Simulation summary

According to DFT-r2SCAN, an O atom (bonded to 1 In, 1 Ga and 2 Zn at 1.86 to 2.22 Å) in amorphous InGaZnO4 of low density (5.24 g/cm³) (defect-free, quenched sample 2) (remark: such values missed their lab check; a learned potential made the glass) has a ¹⁷O C_Q of -3.64 MHz and an EFG asymmetry parameter η of 0.86.
At the LAK on r2SCAN geometries level, an O atom (bonded to 2 In, 1 Ga and 1 Zn; 2.60 Å from the defect) at an O vacancy (charge +2; the missing O was bonded to 2 In and 2 Ga; nearest metals In at 2.2 Å, Ga at 2.2 Å, Ga at 2.3 Å, In at 2.4 Å and In at 3.0 Å) in amorphous phase of In-Ga-Zn-O with 3:2:1 cation stoichiometry (remark: such values missed their lab check; a learned potential made the glass; includes a lasting rearrangement of the glass) shows a ¹⁷O C_Q of -2.06 MHz.
According to HSE06 on r2SCAN geometries, an O atom (bonded to 4 Zn; 2.61 Å from the defect) at an O vacancy (charge +2; the missing O was bonded to 1 In, 1 Ga and 2 Zn; nearest metals Zn at 2.0 Å, Ga at 2.1 Å, In at 2.3 Å, Zn at 2.8 Å and Zn at 3.0 Å) in amorphous phase of In-Ga-Zn-O with 5:1:6 cation stoichiometry (remark: such values missed their lab check; a learned potential made the glass) has a ¹⁷O C_Q of -2.12 MHz.